DFT results

* Zr3Sn [P63/mmc]: PBEsol+SOC mean density of states in a window of roughly ±0.2 eV centred on E_F 0.862 states/eV per atom